{"compound": "A15 vanadium-gallium", "system": "under biaxial strain of +1.5% in the (001) plane", "method": "PET-MAD-S 1.6 (machine-learned potential)", "min. optical phonon freq. at Γ (imag. as negative) [1/cm]": 96.88}
{"compound": "Cd3Mg2STe4", "space_group": "R3m", "method": "rMS-RPBEl", "mean atomic volume [Å³/atom]": 33.1}